Calculated properties

At the r²SCAN with HSE06 band edges level, PdCu3 on AlGaN2(0001) (remark: this method failed its lab check) shows an n-type barrier height of 2.03 eV and a p-type barrier height of 2.15 eV.
At the r²SCAN+rVV10 level, P21/m ZrTe3(001) on I4/m Ba2CaWO6(110) shows a shortest interatomic distance across the interface of 2.23 angstrom and an interface dipole potential step ΔV of 1.72 eV.
According to r²SCAN+rVV10, In$_{4}$Te$_{3}$(010) (Pnnm)/YF$_{3}$(010) (Pnma) has a work of separation per unit area of 0.20 J/m², a shortest interatomic distance across the interface of 2.66 angstrom and an interface dipole potential step ΔV of 0.07 eV.
At the r²SCAN+rVV10 with HSE06 band edges level, a Mo$_{x}$W$_{1-x}$Se$_{2}$ (x = 0.75)/ZrS$_{2}$ heterobilayer shows a conduction-band offset (Mo$_{0.75}$W$_{0.25}$Se$_{2}$ minus ZrS$_{2}$) of 1.193 eV.